Computed values

MgZn3Se4 [P-43m], Ag on Zn's site, an ordered alloy
functional: hybrid DFT (HSE06)
remark: less sure for a partly filled d or f shell; the host's gap may be too narrow
(1+/0) defect level above the top of the valence band: 0.17 eV
(1+/0) defect level below the bottom of the conduction band: 2.47 eV
(0/1-) defect level above the top of the valence band: 0.54 eV
(0/1-) defect level below the bottom of the conduction band: 2.10 eV

orthorhombic antimony selenide, barium dopant on an antimony site, at the 4c position, 6 × Se at ⟨d⟩ = 2.95 Å
functional: hybrid DFT (HSE06)
remark: not checked against measurements
(1+/1-) defect level above the top of the valence band: 0.36 eV
(1+/1-) defect level below the bottom of the conduction band: 1.08 eV